Calculated properties

- gallium(III) nitride (space group P63mc, no. 186), Sc on Ga's site at the I1 stacking fault on (0001), q = 0: r2SCAN Bader charge on Sc at the site closest to the fault plane 1.90 e, shortest interatomic distance from Sc at the site adjacent to the fault plane (closest site) 2.054 Å, net atomic charge of Sc from Bader analysis, far from the fault 1.90 e, Sc nearest-neighbour distance far from the fault plane 2.055 Å, relaxation volume far from the fault 5.7 Å3
- amorphous In-Ga oxide (In:Ga = 1:1), O atom (neighbours Ga at 1.88 Å (which has 5 O), In at 2.14 Å (6 O), In at 2.35 Å (6 O), In at 2.50 Å (6 O)), defect-free, quenched sample 2, rearranged to a lower form, 1 eV broadening, energy scale calibrated to ZnO's measured peak: r2SCAN with a full core hole (remark: such values missed their lab check; a learned potential made the glass) leading-edge position of the O K-edge XAS at σ_abs = 0.25 Mb 531.69 eV, E_centroid (O K-edge XAS, 528–548 eV) 538.55 eV, O K-edge NEXAFS peak position (1st of 2) 533.8 eV, hν at the 2nd of 2 O K-edge absorption maxima 539.1 eV
- diamond cubic Si (space group Fd-3m), As on Si's site next to C on Si's site, net spin 0 μB at charge +1 and 1 μB at charge 0: HSE06 (remark: the pair isn't bound at some charges; such barriers missed their lab check, and real ones can be far lower) hole capture barrier Eb (classical, CCD, initial charge state q = 0) 0.00 eV
- zinc-blende GeSi, interstitial H atom, ordered structure, +1 charge state, defect concentration 1×10²⁰ cm⁻³, electron-phonon scattering neglected: PBEsol (partly with r2SCAN force constants) + T-matrix and Boltzmann transport (remark: the same calculation in r2SCAN missed its lab check on dopants that give free carriers; the real, disordered material conducts heat much less well; rough, as an atom is too loosely held to be harmonic) phononic thermal conductivity kph at 200 K 98.5 W m⁻¹ K⁻¹, phononic thermal conductivity kph at 400 K 51.3 W m⁻¹ K⁻¹, phononic thermal conductivity kph at 600 K 35.3 W m⁻¹ K⁻¹
- the reactant complex of the gas-phase ligand exchange Ta((CH3)3CN)(N(CH3)2)3 + AlH3 → TaH((CH3)3CN)(N(CH3)2)2 + AlH2(N(CH3)2), singlet: ωB97X-D3(BJ) separation of the aluminum and nitrogen atoms between which the reaction forms a bond 3.74 Å, Al-N Mayer bond order (bond formed by the reaction) 0.00
- gaseous MoOF⁺, triplet, cation of: fluorooxomolybdenum: PBE0-D3(BJ)//ωB97X-D3(BJ) (remark: the singlet is spin-contaminated, so the true gap is probably about twice this) E(singlet) − E(triplet) 0.31 eV
- alpha-quartz silicon dioxide (space group P3221, no. 154), Ir substitutional on Si: DD-RSH-CAM (remark: a further charge may be stable; the carriers may be the host's own; a charge may not be stable) highest stable charge state 2 e
- isolated neutral K–W diatomic system, state: lowest found, energy reference: free atoms: scalar-relativistic r2SCAN (remark: not checked against measurements; lacks spin-orbit coupling, which matters here) potential energy of interaction with the atoms 2.8 Å apart -0.679 eV
- an O vacancy with added H near the interface of amorphous Al2O3 on amorphous In3GaZn2O8, 0.4 Å into the amorphous Al2O3 from interface 2: HSE06 (remark: one site in one model; shallow levels aren't counted; the passivant doesn't stay bonded at the defect; a nearby site is lower; a lower state of another sort isn't counted; includes a wider rearrangement of the stack; its depth differs with its charge) stable charge state at the VBM of amorphous In3GaZn2O8 3 e, most stable charge state when EF lies at the CBM of a-In3GaZn2O8 1 e
- aqueous reaction of HF with Si(NH2)(OH)2–NH2 (a molecular model of silicon nitride) to cleave the Si–N linkage, 3 additional explicit water molecules, 1 M etchant, associative mechanism: LC-ωPBE-D3(BJ)/SMD//B3LYP-D4 (remark: this method missed its lab check; ωB97M-V's Si-N barriers are far below those from measured etch rates) maximum Gibbs energy rise from the reactants or any minimum to a later transition state at 25 °C 28.7 kJ mol⁻¹, log10(k_Eyring/s⁻¹) per bond at 25 °C with 1 mol/L etchant 7.8
- gaseous NCO⁺, triplet, cation of: the neutral radical of the isocyanato ligand: ωB97X-D3(BJ) harmonic wavenumber of normal mode 1 of 4 in order of increasing frequency 446 1/cm, harmonic wavenumber of normal mode 2 of 4 in order of increasing frequency 447 1/cm, harmonic wavenumber of normal mode 3 of 4 in order of increasing frequency 966 1/cm, harmonic wavenumber of normal mode 4 of 4 in order of increasing frequency 2152 1/cm
- EtOH adsorbed on bare Cu2O(111), adsorbed without dissociation, 0.81/nm²: r2SCAN+rVV10 shortest bond from adsorbate O to surface Cu 1.92 Å, shortest H···O hydrogen-bond distance in O-H···O, adsorbate as donor 1.87 Å, largest adsorption-induced change in C-O bond length 0.029 Å, largest adsorption-induced change in O-H bond length 0.026 Å
- isolated neutral As–Se diatomic system, state: lowest found, energy reference: free atoms: scalar-relativistic MP2 (remark: not checked against measurements) potential energy of interaction with the atoms 1.3 Å apart 31.92 eV, potential energy of interaction with the atoms 1.4 Å apart 19.11 eV, potential energy of interaction with the atoms 1.5 Å apart 10.53 eV, potential energy of interaction with the atoms 1.6 Å apart 4.874 eV, potential energy of interaction with the atoms 1.8 Å apart -1.024 eV, potential energy of interaction with the atoms 2 Å apart -2.774 eV
- gas-phase ion-pair formation e⁻ + GaCl2(SMe) → GaCl2⁻ + SMe⁺ + e⁻: CCSD(T)//ωB97X-D3(BJ) (remark: not checked against measurements) thermochemical threshold Eth(0 K) 9.46 eV
- amorphous InGaZnO4 of low density (5.24 g/cm³), O atom (bonded to 1 Ga and 2 Zn; 3.05 Å from the defect) at interstitial H (charge -1; as a hydroxyl; nearest metals Zn at 2.5 Å, Ga at 2.7 Å, In at 2.9 Å, Ga at 3.3 Å and Ga at 3.6 Å): r2SCAN (remark: not checked against measurements; a learned potential made the glass; metals trap two of the electrons, and in HSE06 such forms are almost never as stable as charge +1; includes a lasting rearrangement of the glass; without the cell's charged background, about 0.2 eV higher per unit of positive charge; with the core hole its sign may differ) initial-state ΔBE(O 1s) vs. the O mean in the defect-free film -0.21 eV, change in the atom's initial-state O 1s binding energy on introducing the defect 0.03 eV
- ligand loss on Ru(10-15) (Ru(acac)3* → Ru(acac)2* + acac*), acac: acetylacetonate: harmonic transition-state theory on rev-vdW-DF2 (remark: this method missed its lab check on barriers; the barrier may be too low, as DFT didn't follow the whole path; the barrier may be far too high, as the path may not begin at the reactant's lowest pose) log10 of the forward rate constant in s⁻¹ at 200 °C 6.6, log10 of the forward rate constant in s⁻¹ at 300 °C 7.7, log10 of the forward rate constant in s⁻¹ at 400 °C 8.5, lg(k_rev/s⁻¹) at 300 °C, site-normalised, unit coverages -8.0, log10 of the reactive sticking coefficient at 300 °C 0.0
- W(110) with 5.3 Cl per nm² on its terrace, etch step *WCl3 + *Cl → WCl4(g) (the W is an adatom, and takes Cl from the terrace), 1.13 nm² cell: r2SCAN+rVV10 (remark: not checked against measurements) reaction barrier with respect to the path's starting point 0.67 eV, reverse reaction barrier with the products still adsorbed 0.13 eV
- cubic gallium(III) phosphide, H substitutional on P, charge state 0, off-center H resembling a vacancy-interstitial pair, defect density 1e20 cm⁻³: HSE06 (partly with r2SCAN force constants) + T-matrix and Boltzmann transport (remark: the same calculation in r2SCAN missed its lab check) phonon thermal conductivity at 300 K with mean free paths limited to 20 nm by boundary scattering 5.49 W m⁻¹ K⁻¹, phonon thermal conductivity at 300 K with mean free paths limited to 100 nm by boundary scattering 9.98 W m⁻¹ K⁻¹, phonon thermal conductivity at 300 K with mean free paths limited to 1000 nm by boundary scattering 17.4 W m⁻¹ K⁻¹
- clean Mo(110) vs. amorphous SiO2 with 4.1 OH/nm², initial uptake of Mo(CO)6 after the inhibitor pyrrole (100 Pa; a full layer wherever it stays), p_precursor = 10 Pa: transition-state theory on optB88-vdW//r2SCAN+rVV10 (no better than guessing on published processes) (remark: r2SCAN+rVV10 missed its lab check on sticking probabilities; first steps on ideal surfaces, not a film's selectivity; one patch of a glass that a learned potential made; the slab has a lower form; this approach missed its lab check on selectivity; uptake on Mo(110) may be too low; uptake on SiO2 is rough) log10[uptake rate on Mo(110) / uptake rate on SiO2] at 150 °C -3.6, log10[uptake rate on Mo(110) / uptake rate on SiO2] at 250 °C -3.5, log10[uptake rate on Mo(110) / uptake rate on SiO2] at 350 °C -3.4
- m-hafnium dioxide, pair made of a Si substitutional on Hf and an interstitial H atom, charge -1, atom: O with 1 Si at 1.63 Å and 2 Hf at 2.10 to 2.20 Å, 1.6 Å from the defect: r2SCAN ΔSCF (remark: such values missed their lab check) O 1s XPS chemical shift vs. the equivalent site in the defect-free crystal 0.96 eV, O 1s BE shift referenced to the mean over O sites in the pristine host 0.71 eV, initial-state component of the oxygen 1s XPS chemical shift, referenced to the same crystallographic site in the defect-free host 0.46 eV, final-state contribution to the O 1s core-level shift relative to the same site in the perfect crystal 0.50 eV
- bixbyite In2O3 (space group Ia-3), interstitial N, charge +3, C2 symmetry, local vibrational mode: the highest of 3: r2SCAN mode kinetic energy fraction on the defect N 0.54, fractional contribution to the mode's kinetic energy from the larger contributor of 2 oxygen atoms 1.27 Å from the defect's nitrogen 0.23, fraction of the mode's kinetic energy on an O atom 1.27 Å from the defect's N (smaller fraction of 2 such atoms) 0.23, displacement angle θ relative to ⟨100⟩ (defect N) 0 °
- Si(CH3)(OH)* → SiCH3* + OH* on Mo(110): optB88-vdW//rev-vdW-DF2 (remark: not checked against measurements) ΔEr (each adsorbed species calculated separately) -0.70 eV
- the gas-phase dissociative electron attachment e⁻ + MoCl4Br → MoCl3Br⁻ + Cl: PBE0-D3(BJ)//ωB97X-D3(BJ) (remark: not checked against measurements) thermochemical threshold Eth(0 K) -0.85 eV
- niobium arsenide (space group I41md, no. 109), free-standing 0.59 nm thick (001) film, thickness: 4 atomic layers, termination: asymmetric (Nb on top), adsorbate: N (ordered, top side only), coverage: 8.3 atoms/nm²: RPBE on rescaled r2SCAN geometries DOS(EF) normalised by the number of atoms in the conductor 1.22 states/(eV atom)
- O on S's site in free-standing monolayer GaS: dielectric-dependent range-separated hybrid r2SCAN (remark: such values missed their lab check) charge-state transition level (0/-) referenced to the VBM 4.03 eV, charge-state transition level (0/-) under the CBM 0.26 eV, ε(0/-1) vs. vacuum -3.31 eV
- amorphous indium gallium zinc oxide with an atomic ratio of In:Ga:Zn = 5:1:3, O atom (bonded to 3 In and 1 Zn; 3.43 Å from the defect) at an O vacancy (charge 0; the missing O was bonded to 3 In; nearest metals In at 2.0 Å, Zn at 2.2 Å, In at 2.4 Å, In at 2.5 Å and In at 2.9 Å): r2SCAN (remark: such values missed their lab check; a learned potential made the glass; the structure isn't a minimum in HSE06; it may ionize in a larger cell) ¹⁷O quadrupolar coupling constant C_Q 1.34 MHz, electric-field-gradient (EFG) asymmetry η 0.86
- [InCl4(H2O)2]⁻ + Cl⁻ = [InCl5(H2O)]²⁻ + H2O (aqueous): DLPNO-CCSD(T)/CBS//B3LYP-D4 plus ωB97M-V/SMD solvation with no outer waters (remark: the same calculation in ωB97M-V/SMD missed its lab check; the method's mean absolute error on like measurements is 9.5 log units) log10 of the stability constant at 25 °C 2.7
- bare Cu(111), reaction Ru(tmm)(CO)3 → Ru(tmm)(CO)2* + CO* (Ru(tmm)(CO)3 = tricarbonyl(trimethylenemethane)ruthenium) at a full inhibitor layer of iodoethane (bound by EtI → C2H5* + I*; 2.7 per nm²), less one molecule per cell,, 1.48 nm² cell, gas at 10 Pa: transition-state theory on r2SCAN+rVV10 (remark: not checked against measurements; the inhibitors move aside, over an unknown barrier; the product can fall back, so it assumes a further step that takes 1 s; with estimated vibrations) log10 of the net rate per site in s⁻¹ at 150 °C, ignoring competing reactions -0.6, log10 of the net rate per site in s⁻¹ at 250 °C, ignoring competing reactions -3.0, log10 of the net rate per site in s⁻¹ at 350 °C, ignoring competing reactions -4.6
- isolated Ru atom on a suspended pristine 1T-SnS2 monolayer: r2SCAN+rVV10 (remark: not checked against measurements; assumes that the spin changes freely) ΔE‡ for passage through the sheet, relative to the landing site 1.82 eV
- C substituted for Si at the (211) twin boundary of C11b-type WSi2, area per solute atom of 0.85 nm²: PBEsol (remark: not checked against measurements) solute-induced change in the work of separation per solute atom in the Rice-Wang model, lowest-energy site on either fracture surface (negative = embrittling) 0.35 eV
- O interstitial in amorphous In-Ga-Zn-O (In:Ga:Zn = 2:1:3), peroxide configuration when the defect charge is 0, one O coordinated by two In (2.09, 2.19 Å), the other by In (2.20 Å) and Zn (2.24 Å): HSE06 (relaxed in HSE06) (remark: a learned potential made the glass; not checked against measurements, and a related check on crystals missed; one site in one model) effective U of the defect -0.32 eV
- the gas-phase ion-pair formation e⁻ + SeCl4 → SeCl3⁺ + Cl⁻ + e⁻: r2SCAN-D4//ωB97X-D3(BJ) (remark: not checked against measurements) thermochemical threshold Eth(0 K) 6.56 eV